DFT results

Crystal & System & Functional & Remark & Result \\
\hline
bare (111)-oriented copper surface & Si atom (bonded to 3 C and Cl) of intact adsorbed SiMe3Cl, coverage 1.14 × 10¹⁴ cm⁻² & PBEsol ΔSCF on r²SCAN+rVV10 geometries & not checked against measurements; the hole is probably overscreened in this small cell & Si 2p3/2 core-level shift relative to Si bonded to 3 C and Cl in gas-phase SiMe3Cl (adsorbate-free surface's work function added) -0.66 eV \\
amorphous InGaZnO$_{4}$ with a surface OH density of 6.9 nm⁻² & Si atom (bonded to 3 Cl and Si) of intact adsorbed Si2Cl6, coverage 0.86 × 10¹⁴ cm⁻² & PBEsol ΔSCF on r²SCAN+rVV10 geometries & not checked against measurements; one small patch, and a learned potential made the glass; the surface is metastable, as it has a lower form; at best metastable, as a reacted form is lower; a bond of the surface opens & Si 2p3/2 XPS chemical shift referenced to the Si atom bonded to Si and 3 Cl in the free Si$_{2}$Cl$_{6}$ molecule -2.07 eV \\
amorphous SiO2 with 4.1 OH per nm² & Si atom (in C3H9O3Si; bonded to 3 O, and to O of the surface) of the adsorbed product of the step O-H* + SiPh(OMe)3 → O-Si(OMe)3* + C6H6, coverage 0.69 per nm² & PBEsol ΔSCF on r²SCAN+rVV10 geometries & not checked against measurements; one small patch, and a learned potential made the glass; the surface is metastable, as it has a lower form; the product may have lower forms & core-level Si 2p3/2 binding-energy shift (relative to Si bonded to 3 O and C in gaseous SiPh(OMe)3) 1.03 eV \\
bare (110) face of RuAl & Si atom (in C5H16NSi2; bonded to N and 2 C, and to Ru of the surface) of reacted SiMe3(NHSiMe3) (split into C5H16NSi2 (on Ru) and CH3 (on Ru)), coverage 1.00 × 10¹⁴ cm⁻² & RPBE ΔSCF on r²SCAN+rVV10 geometries & not checked against measurements; other products may be lower & core-level Si 2p3/2 binding-energy shift (relative to Si bonded to N and 3 C in gaseous SiMe3(NHSiMe3), after adding the adsorbate-free surface's work function) -1.24 eV \\
hydroxylated α-Al2O3(1-102), with 4.1 terminal OH and 4.1 bridging OH per nm² & Si atom (in C3H9Si; bonded to 3 C, and to O of the surface) of the adsorbed product of the step O-H* + SiMe3(NMe2) → O-SiMe3* + HNMe2, coverage 0.82 per nm² & r²SCAN ΔSCF on r²SCAN+rVV10 geometries & not checked against measurements; the product may have lower forms & Si 2p3/2 core-electron binding energy shift (ΔCEBE) from Si attached to N and 3 C in an isolated Me3SiNMe2 molecule -0.72 eV; initial-state part of the Si 2p3/2 shift (relative to Si bonded to N and 3 C in gaseous SiMe3(NMe2)) -0.06 eV; final-state (screening) part of the Si 2p3/2 shift (relative to Si bonded to N and 3 C in gaseous SiMe3(NMe2)) -0.66 eV \\
amorphous HfO$_{2}$ with a surface OH density of 6.7 nm⁻² & Si atom (bonded to 3 C and Cl) of intact adsorbed SiMe3Cl, coverage 0.84 × 10¹⁴ cm⁻² & r²SCAN ΔSCF on r²SCAN+rVV10 geometries & not checked against measurements; one small patch, and a learned potential made the glass & Si 2p3/2 core-electron binding energy shift (ΔCEBE) from the Si site with 3 C and one Cl as bonded neighbours in an isolated SiMe3Cl molecule -0.70 eV; initial-state part of the Si 2p3/2 shift (relative to Si bonded to 3 C and Cl in gaseous SiMe3Cl) 0.32 eV; final-state (screening) part of the Si 2p3/2 shift (relative to Si bonded to 3 C and Cl in gaseous SiMe3Cl) -1.02 eV \\
clean monoclinic ZrO$_{2}$($\bar{1}$11) surface & Si atom (in SiH3; bonded to 3 H, and to 2 Zr of the surface) of reacted Si2H6 (split into SiH3 (on O) and SiH3 (on Zr)), coverage 0.75 × 10¹⁴ cm⁻² & PBEsol ΔSCF on r²SCAN+rVV10 geometries & not checked against measurements; other products may be lower & Si 2p3/2 XPS chemical shift referenced to the Si atom bonded to Si and 3 H in the free Si$_{2}$H$_{6}$ molecule -2.31 eV \\
bare (10$\bar{1}$0) face of AlN & Si atom (bonded to 3 C and Cl) of intact adsorbed SiMe3Cl, coverage 1.08 × 10¹⁴ cm⁻² & PBEsol ΔSCF on r²SCAN+rVV10 geometries & not checked against measurements; at best metastable, as a reacted form is lower & Si 2p3/2 core-electron binding energy shift (ΔCEBE) from the Si site with 3 C and one Cl as bonded neighbours in an isolated SiMe3Cl molecule -0.14 eV \\
bare (0001)-oriented ruthenium surface & Si atom (in SiH; bonded to H, and to 3 Ru of the surface) of reacted SiH4 (split into SiH (on Ru) and 3 × H (on Ru)), coverage 0.99 × 10¹⁴ cm⁻² & r²SCAN ΔSCF on r²SCAN+rVV10 geometries & not checked against measurements; other products may be lower & Si 2p3/2 binding energy shift relative to Si bonded to 4 H in gas-phase SiH$_{4}$, with the work function of the adsorbate-free surface added -2.88 eV; initial-state contribution to ΔCEBE(Si 2p3/2) w.r.t. Si bonded to 4 H in an isolated SiH$_{4}$ molecule, with the work function φ of the adsorbate-free slab added 1.08 eV; screening contribution to the Si 2p3/2 binding energy shift with respect to Si bound to 4 H in gaseous SiH$_{4}$, with the work function of the adsorbate-free surface added -3.96 eV \\
β-Si3N4(10-10) with 4.5 NH2 and 4.5 NH per nm² & Si atom (in C3H9Si; bonded to 3 C, and to N of the surface) of the adsorbed product of the step N-H* + SiMe3(NMe2) → N-SiMe3* + HNMe2, coverage 0.76 per nm² & HSE06 ΔSCF on r²SCAN+rVV10 geometries & not checked against measurements; the product may have lower forms & Si 2p3/2 core-electron binding energy shift (ΔCEBE) from Si attached to N and 3 C in an isolated Me3SiNMe2 molecule -0.80 eV \\
bare (110)-oriented molybdenum surface & Si atom (bonded to 2 H and N, and to 2 Mo of the surface; one of 2 alike) of intact adsorbed trisilylamine, coverage 0.89 × 10¹⁴ cm⁻² & PBEsol ΔSCF on r²SCAN+rVV10 geometries & not checked against measurements; partly dissociated, with a bond stretched by over 18%; at best metastable, as a reacted form is lower & Si 2p3/2 core-electron binding energy shift (ΔCEBE) relative to Si attached to 3 H and N in an isolated SiH$_{3}$(NSi$_{2}$H$_{6}$) molecule, once the adsorbate-free surface's work function is added -1.84 eV \\
p(2×2)-O/Ir(111) (0.25 ML, fcc hollow) & Si atom (bonded to 2 H and 2 Cl) of intact adsorbed SiH2Cl2, coverage 0.98 × 10¹⁴ cm⁻² & RPBE ΔSCF on r²SCAN+rVV10 geometries & not checked against measurements; at best metastable, as a reacted form is lower & Si 2p3/2 core-level shift relative to Si bonded to 2 H and 2 Cl in gas-phase SiH$_{2}$Cl$_{2}$ after adding the work function of the adsorbate-free surface -1.68 eV \\
Si(100)-p(2×2) (clean, buckled dimers) & Si atom (bonded to 3 H and N) of intact adsorbed SiH3(NiPr2), coverage 0.85 × 10¹⁴ cm⁻² & HSE06 ΔSCF on r²SCAN+rVV10 geometries & not checked against measurements; at best metastable, as a reacted form is lower & Si 2p3/2 CLS (reference: Si bonded to 3 H and N in SiH$_{3}$(NiPr$_{2}$) gas) 0.07 eV \\
bare (010) surface of NiSi (space group Pnma, b < a and b < c) & Si atom (bonded to 3 C and Cl) of intact adsorbed SiMe3Cl, coverage 0.89 × 10¹⁴ cm⁻² & PBEsol ΔSCF on r²SCAN+rVV10 geometries & not checked against measurements; the thin slab distorts; the surface is metastable, as it has a lower form; at best metastable, as a reacted form is lower; the hole is probably overscreened in this small cell & Si 2p3/2 core-level shift relative to Si bonded to 3 C and Cl in gas-phase SiMe3Cl (adsorbate-free surface's work function added) -0.70 eV \\
bare (110) face of NiAl & Si atom (bonded to 2 Ni and Al of the surface) of reacted SiI4 (split into Si (on Al and Ni) and 4 × I (on Al and Ni)), coverage 1.08 × 10¹⁴ cm⁻² & RPBE ΔSCF on r²SCAN+rVV10 geometries & not checked against measurements; other products may be lower & Si 2p3/2 binding energy shift relative to Si bonded to 4 I in gas-phase SiI$_{4}$, with the work function of the adsorbate-free surface added -5.17 eV \\
bare C54-TiSi2(001) & Si atom (in H7NSi3; bonded to 3 H and N, and to Ti of the surface) of reacted trisilylamine (split into H8NSi3 (on Si and Ti) and H (on Si and Ti)), coverage 0.64 per nm² & RPBE ΔSCF on r²SCAN+rVV10 geometries & not checked against measurements; the thin slab distorts; the surface is metastable, as it has a lower form; other products may be lower & Si 2p3/2 core-electron binding energy shift (ΔCEBE) relative to Si attached to 3 H and N in an isolated SiH$_{3}$(NSi$_{2}$H$_{6}$) molecule, once the adsorbate-free surface's work function is added -2.17 eV \\
bare Si0.5Ge0.5(100), with buckled dimers (p(2×2)) & Si atom (in C4H12NSi; bonded to 2 C and N, and to Ge of the surface) of reacted SiMe2(NMe2)2 (split into C4H12NSi (on Ge and Si) and C2H6N (on Si)), coverage 0.82 per nm² & PBEsol ΔSCF on r²SCAN+rVV10 geometries & not checked against measurements; one random arrangement of the alloy; other products may be lower & Si 2p3/2 BE shift vs. Si bonded to 2 N and 2 C in Me2Si(NMe2)2(g) 0.06 eV \\
Ge(100)-p(2×2) (clean, buckled dimers) & Si atom (in H8NSi3; bonded to 3 H and N; Si-N 1.72 Å) of reacted trisilylamine (split into H8NSi3 (on Ge) and H (on Ge)), coverage 0.78 × 10¹⁴ cm⁻² & PBEsol ΔSCF on r²SCAN+rVV10 geometries & not checked against measurements; other products may be lower & Si 2p3/2 CLS (reference: Si bonded to 3 H and N in SiH$_{3}$(NSi$_{2}$H$_{6}$) gas) -1.10 eV \\